Computed values

Formula & Space group & Case & Method & Remark & Result \\
\hline
gas-phase proton-transfer reaction Ti(CH$_3$)Cl$_3$ + HCOOH → Ti(HCOO)(CH$_3$)Cl$_2$ + HCl & - & - & ωB97M-V//ωB97X-D3(BJ) & this method missed its lab check on transition metals' reaction enthalpies & reaction enthalpy at 298 K 13.9 kJ/mol; Gibbs energy of reaction at 100 °C and 1 bar 19.8 kJ/mol; Gibbs energy of reaction at 200 °C and 1 bar 21.5 kJ/mol; Gibbs energy of reaction at 300 °C and 1 bar 23.1 kJ/mol; Gibbs energy of reaction at 400 °C and 1 bar 24.6 kJ/mol \\
adsorbate-free Ir(111) & - & N atom (in C8H20N2Si; bonded to 2 C and Si, and to Ir of the surface) of reacted SiH2(NEt2)2 (split into C8H20N2Si (on Ir) and 2 × H (on Ir)), areal coverage of 0.63 per square nanometer & r2SCAN ΔSCF on r2SCAN+rVV10 geometries & not checked against measurements; other products may be lower & core-level N 1s binding-energy shift (relative to N bonded to 2 C and Si in gaseous SiH2(NEt2)2, after adding the adsorbate-free surface's work function) 0.80 eV; initial-state part of the N 1s shift (relative to N bonded to 2 C and Si in gaseous SiH2(NEt2)2, after adding the adsorbate-free surface's work function) 3.50 eV; final-state (screening) part of the N 1s shift (relative to N bonded to 2 C and Si in gaseous SiH2(NEt2)2, after adding the adsorbate-free surface's work function) -2.70 eV \\
ordered Hf$_{0.5}$Zr$_{0.5}$O$_2$ & Pc, #7 & (La$_{\mathrm{Hf}}$ + V$_{\mathrm{O}}$) complex, chemically ordered alloy, most stable configuration at every charge state & DFT-HSE06 & the supercell may bias an open shell's anisotropy; not checked against measurements & lowest principal value of the elastic dipole (positive if it expands the crystal) (charge 0) 9.8 eV; middle principal value of the elastic dipole (positive if it expands the crystal) (charge 0) 12.5 eV; highest principal value of the elastic dipole (positive if it expands the crystal) (charge 0) 14.5 eV \\
IGZO & P2/m, #10 & (Li$_{\mathrm{Zn}}$ + N$_{\mathrm{O}}$) complex, ordered-cation model, O site with local environment Ga×2, Zn×2, mean 2.03 Å, N↑ − N↓ equivalent to 1 μB at q = -1 and 0 μB at q = -2 & HISS & the pair isn't bound at some charges; such values missed their lab check & relaxation energy (charge -1, from the geometry of charge -2) 1.78 eV; Huang Rhys factor (charge -1, from the geometry of charge -2) 81; effective phonon energy (charge -1, along the -1/-2 configuration coordinate) 20 meV; relaxation energy (charge -2, from the geometry of charge -1) 1.28 eV; Huang Rhys factor (charge -2, from the geometry of charge -1) 52; effective phonon energy (charge -2, along the -1/-2 configuration coordinate) 21 meV \\
Ga DB (As_2O back-bonded) near Al$_2$O$_3$/In$_{0.5}$Ga$_{0.5}$As(001) with cation termination & - & 0.5 Å into the In0.5Ga0.5As from interface 1, the upper cation-terminated (001) face of In0.5Ga0.5As against Al2O3, total charge 0, reaction: Ga• + HF → Ga-F + H & HISS & one path at one site in one model; the released atom ends up bonded, not free; an end point may not be fully relaxed; more than one step, with one saddle converged; not checked against measurements & energy of the transition state relative to the neutral dangling bond alone and HF in the gas 0.43 eV \\
gas-phase ligand exchange MgCp2 + Al(CH3)3 → Mg(CH3)Cp + Al(CH3)2Cp & - & - & ωB97X-D3(BJ) & - & reaction entropy at 298 K and 1 bar 17.8 J/(mol K); zero-point contribution to the reaction enthalpy -0.1 kJ/mol \\
aluminum nitride & - & (Ge$_{\mathrm{Al}}$ + Li$_{\mathrm{Al}}$) complex, q = 0, S = 1/2, approximate Cs symmetry & r2SCAN on HSE06 geometries & - & net spin on all the Al atoms 0.00 electrons; net spin on all the Ge atoms 0.00 electrons; net spin on all the Li atoms 0.02 electrons; net spin on all the N atoms 0.98 electrons \\
2H-WSe$_2$:S (P63/mmc, 6.25% Se-site substitution, [S] = 2.0×10²¹ cm⁻³) & - & bulk layered host at its undoped r2SCAN+rVV10 lattice constants, regularly spaced neutral dopants, without spin-orbit effects & r2SCAN on r2SCAN+rVV10 geometries & not checked against measurements & band velocity relative to the undoped band's (corrected for the array's band folding, conduction band, at the level that one electron per dopant would reach) 0.98; spectral weight kept by the unfolded band (conduction band, at the level that one electron per dopant would reach) 95 %; share of the band on S (conduction band, at the level that one electron per dopant would reach) 1.7 %; share of the band on the replaced atom before doping (conduction band, at the level that one electron per dopant would reach) 2.3 % \\
α-aluminium oxide & - & (La$_{\mathrm{Al}}$ + Zr$_{\mathrm{Al}}$) complex, charge +2, spin 1/2, about C1 symmetry, nucleus: Zr with 6 O at 2.00 to 2.10 Å, part of the defect, 5.41 Å from the atom with the most spin & PBEsol on HSE06 geometries & the isotropic part lacks core polarization & axial ⁹¹Zr hyperfine coupling b (A∥ = a + 2b) -0.06 MHz \\
bare Ta(110) substrate & - & ordered monolayer of the amine C4H11N (R-NH2 → RNH2*, R = butyl), 5.21 molecules per square nanometre, with 2 in the computational cell & BEEF-vdW on rev-vdW-DF2 geometries & this kind of calculation missed its lab check; such changes were mostly too negative & change in work function on coating -2.96 eV \\
a-HfO$_2$ with 6.7 surface OH sites per nm² & - & band of the O-H stretch of hydrogen-bonded OH bonded to two Hf (the higher in wavenumber of 2 such; one mode per cell) at the reacting site after the step O-H* + MoO2Cl2 → O-MoO2Cl* + HCl, A$_{cell}$ = 1.2 nm² & DFT-PBEsol & one small patch, and a learned potential made the glass; the product may have lower forms & mean length of the stretching bonds 0.990 Å \\
α-quartz germanium oxide & P3$_1$21, #152 & (Al$_{\mathrm{Ge}}$ + N$_{\mathrm{O}}$) complex, lowest-energy configuration for each charge state & DD-r2SCAN & the supercell may bias an open shell's anisotropy; depends on the cell's size; not checked against measurements & lowest principal value of the elastic dipole (positive if it expands the crystal) (charge +1, Fermi level at the valence band top) -16.6 eV; middle principal value of the elastic dipole (positive if it expands the crystal) (charge +1, Fermi level at the valence band top) 4.2 eV; highest principal value of the elastic dipole (positive if it expands the crystal) (charge +1, Fermi level at the valence band top) 6.3 eV \\
a Ga vacancy near the interface of SiO2 on the polar faces of Al0.25Ga0.75N & - & 3.9 Å into the Al0.25Ga0.75N from interface 2, the N face, (000-1), of Al0.25Ga0.75N against SiO2, at a site bonded to 4 N, Fermi level at the VBM of Al0.25Ga0.75N, against α-Ga & DFT-HSE06 & one site in one model; a broken-symmetry spin state; a hybrid's energy for a metal is a doubtful reference; not checked against measurements & formation energy (charge +1) 6.89 eV \\
amorphous In-Ga-Zn-O (In:Ga:Zn = 1:2:1) & - & Ga atom (bonded to 4 O; 2.09 Å from the defect) at an O vacancy with one H 3.9 Å away (charge -1; as H on metal; the missing O was bonded to 2 Ga and 1 Zn; the metals nearest to the vacant site are Ga at 1.3 Å, Ga at 2.1 Å, In at 2.1 Å, Ga at 3.3 Å and Ga at 3.4 Å) & DFT-r2SCAN & such values missed their lab check; a learned potential made the glass; metals trap two of the electrons, and in HSE06 such forms are almost never as stable as charge +1 & quadrupole coupling C_Q of ⁷¹Ga -11.9 MHz; field-gradient asymmetry η 0.75 \\
Ir(hfac)(CO) + H$_2$O → IrH(hfac)(OH)(CO) (gas phase, oxidative addition) & - & hfac: hexafluoroacetylacetonate & r2SCAN-D4//ωB97X-D3(BJ) & the same calculation in ωB97M-V missed its lab check on activation energies & activation enthalpy at 298 K (from separated reactants, singlet path) -72.8 kJ/mol \\
reaction RhCp(CO)2* → RhCp(CO)* + CO* on Rh(111) precovered with 5.7 CO per nm² & - & lateral cell area: 1.57 nm² & rev-vdW-DF2 & this method missed its lab check on clean surfaces' barriers; the clean surface's value is doubtful & energy of the transition state less that on the clean surface, both relative to the gas -0.24 eV \\
otherwise clean InP(111)A-2×2 & - & reaction AsH3(g) + CH3* → AsH2* + CH4(g) (exchange with a surface group; the molecule's H atom bonds to the surface group's C atom, and the rest of the molecule stays on the surface) at a surface In atom, a neighbouring P bears H, 1.80 nm² cell & transition-state theory on RPBE//r2SCAN+rVV10 & not checked against measurements & log10 of the rate of crossing the barrier in s⁻¹ (from the gas at 1 Torr, per free site, 400 °C) -5.4; log10 of the rate of crossing the barrier in s⁻¹ (from the gas at 1 Torr, per free site, 550 °C) -4.0; log10 of the rate of crossing the barrier in s⁻¹ (from the gas at 1 Torr, per free site, 700 °C) -3.1 \\
a-In-Zn-O (cation ratio In:Zn = 1:1) & - & In atom (with a share of the trapped electrons; neighbours O at 2.08, 2.12, 2.47 and 2.56 Å; nearest metal Zn at 2.54 Å; 1.86 Å from the defect) at an O vacancy holding one H (charge -1; as H on metal; the missing O was bonded to 1 In and 2 Zn; nearest metals Zn at 1.7 Å, In at 1.9 Å, Zn at 2.0 Å, Zn at 3.1 Å and Zn at 3.4 Å) & LAK on r2SCAN geometries & such values missed their lab check, which had only other elements; a learned potential made the glass; it may ionize in a larger cell; metals trap two of the electrons, and in HSE06 such forms are almost never as stable as charge +1 & quadrupole coupling C_Q of ¹¹⁵In -457 MHz; field-gradient asymmetry η 0.74 \\
Co(CH$_2$CHCH$_2$)(CO)$_3$(ads) → Co(CO)$_3$(ads) + CH$_2$CHCH$_2$(ads) on mixed-terminated (Co/Si) CoSi$_2$(110) & - & - & harmonic transition-state theory on rev-vdW-DF2 & this method missed its lab check on barriers; the path may rise further; only an estimate, as no saddle converged; further bonds break past the saddle & log10 of the backward rate constant in s⁻¹ (300 °C, per site at unit coverages) -10.0; log10 of the reaction probability per collision from the gas (300 °C) -1.5 \\
SiH$_3$N(CH$_3$)$_2$* → SiH$_2$N(CH$_3$)$_2$* + H* on NiSi(111) (Ni/Si-terminated) with 1.9 nm⁻² of preadsorbed N,N'-dimethylacetamidinate & - & 1.54 nm² cell, Me-amd: N,N'-dimethylacetamidinate & optB88-vdW//rev-vdW-DF2 & the same calculation in rev-vdW-DF2 missed its lab check on clean surfaces' barriers; the layer rearranges into a higher form than its reference, and a lower one may exist; the search may have missed a lower arrangement of the layer & energy of the transition state relative to the gas-phase reactant -0.55 eV \\
bare bixbyite Y2O3(111) & - & reaction YCl3(DME)* + 3 H* (on O) → Y vacancy holding 3 H + YCl3(DME)(g) (DME = 1,2-dimethoxyethane) at a top Y atom (originally bonded to 5 O), 1.94 nm² cell & ωB97M-V//r2SCAN+rVV10 & not checked against measurements; a state may be metastable & desorption energy of the etch product 6.88 eV \\
Ga vacancy with added H near the interface of amorphous SiO2 on β-Ga2O3(-201) & - & 2.5 Å into β-Ga$_2$O$_3$ from interface 1 & HISS & one site in one model; includes a wider rearrangement of the stack; not checked against measurements & binding energy (positive if bound) relative to a free H atom (charge +1 before and after) 3.20 eV; binding energy (positive if bound) relative to a free H atom (charge 0 before and after) 4.73 eV; binding energy (positive if bound) relative to a free H atom (Fermi level at the VBM of β-Ga2O3) 5.12 eV; binding energy (positive if bound) relative to a free H atom (Fermi level at mid-gap of β-Ga2O3) 3.88 eV \\
bare zinc-blende ZnS(110) & - & Mo atom (bonded to 2 O and 2 Cl, and to S of the surface) of intact adsorbed MoO2Cl2, coverage 0.82 per nm² & r2SCAN ΔSCF on r2SCAN+rVV10 geometries & not checked against measurements; less sure for a transition metal in a compound & initial-state part of the Mo 3d5/2 shift (relative to Mo bonded to 2 O and 2 Cl in gaseous MoO2Cl2) 0.66 eV \\
LiF (100) surface & - & ligand transfer F* + PCl3 → Cl* + PFCl2, which hands Cl to a top Li atom (originally bonded to 5 F), A = 1.18 nm² per surface cell & rev-vdW-DF2//r2SCAN+rVV10 & r2SCAN+rVV10 missed its lab check on barriers; the products lie above the transition state; the saddle covers only part of the step & activation barrier (from the adsorbed state) 1.44 eV; transition-state energy (relative to the separated reactants) 1.11 eV \\